LAK with a full core hole on r²SCAN geometries predicts that an O atom (neighbours Zn at 1.96 Å (which has 4 O), In at 2.03 Å (5 O), In at 2.13 Å (6 O)) in amorphous InGaZnO4 quenched at 270 K/ps (defect-free, melt-quenched sample 6, broadened by 1 eV, energy scale aligned to the experimental peak of ZnO) (remark: not checked against measurements; a learned potential made the glass) has an O K-edge XANES peak height (absolute cross section, peak 1 of 3) of 0.65 Mb, an O K-edge XANES peak height (absolute cross section, 2nd of 3 peaks) of 0.73 Mb and a photoabsorption cross-section σ at the 3rd of 3 O K-edge peaks of 0.88 Mb. LAK with a full core hole on r²SCAN geometries gives an O atom (neighbours Ga at 1.88 Å (which has 4 O), Zn at 1.95 Å (4 O), Zn at 1.99 Å (4 O), Zn at 2.01 Å (5 O)) in amorphous GaZnO_x (Ga/Zn = 1/5) (defect-free, melt-quenched sample 3, broadened by 1 eV, energy scale aligned to the experimental peak of ZnO) (remark: not checked against measurements; a learned potential made the glass) an O K-edge XANES peak height (absolute cross section, peak 1 of 3) of 0.91 Mb, an O K-edge XANES peak height (absolute cross section, 2nd of 3 peaks) of 0.97 Mb and a photoabsorption cross-section σ at the 3rd of 3 O K-edge peaks of 0.50 Mb. r²SCAN with a full core hole predicts that an O atom (neighbours Ga at 1.81 Å (which has 4 O), Ga at 1.85 Å (4 O), Zn at 1.98 Å (4 O)) in amorphous In-Ga-Zn-O (In:Ga:Zn = 1:2:1) (quenched sample #5, defects: none, rearranged to lower energy, broadening: 1 eV, energy calibration: measured ZnO peak) (remark: not checked against measurements; a learned potential made the glass) has an O K-edge XANES peak height (absolute cross section, peak 1 of 3) of 1.19 Mb, an O K-edge XANES peak height (absolute cross section, 2nd of 3 peaks) of 0.92 Mb and a photoabsorption cross-section σ at the 3rd of 3 O K-edge peaks of 0.45 Mb. LAK with a full core hole on r²SCAN geometries predicts that an O atom (neighbours Ga at 1.86 Å (which has 4 O), Ga at 1.89 Å (5 O), Zn at 2.04 Å (4 O)) in amorphous GaZnO_x (Ga/Zn = 5/1) (defect-free, melt-quenched sample 2, broadened by 1 eV, energy scale aligned to the experimental peak of ZnO) (remark: not checked against measurements; a learned potential made the glass) has an O K-edge XANES peak height (absolute cross section, peak 1 of 2) of 1.20 Mb and an O K-edge XANES peak height (absolute cross section, 2nd of 2 peaks) of 0.57 Mb. LAK with a full core hole on r²SCAN geometries predicts that an O atom (neighbours Ga at 1.90 Å (which has 4 O), In at 2.08 Å (7 O), In at 2.25 Å (6 O), In at 2.28 Å (6 O)) in amorphous In-Ga oxide (In:Ga = 1:2) (defect-free, quenched sample 7, 1 eV broadening, energy scale calibrated to ZnO's measured peak) (remark: not checked against measurements; a learned potential made the glass) has an O K-edge XANES peak height (absolute cross section, peak 1 of 2) of 1.37 Mb and an O K-edge XANES peak height (absolute cross section, 2nd of 2 peaks) of 0.93 Mb.